DFT results

4H-silicon carbide (P63mc, #186), lanthanum substitutional on carbon (La_C), on the 2b site with 4 Si neighbours at a mean 1.88 Å
functional: HSE06 hybrid DFT
nearest-neighbor La-Si distance (charge state +1): 2.60 Å
La dopant offset from the lattice site at q = +1: 0.69 Å
nearest-neighbor La-Si distance (charge state 0): 2.60 Å
La dopant offset from the lattice site at q = 0: 0.71 Å
nearest-neighbor La-Si distance (charge state -1): 2.63 Å
La dopant offset from the lattice site at q = -1: 0.69 Å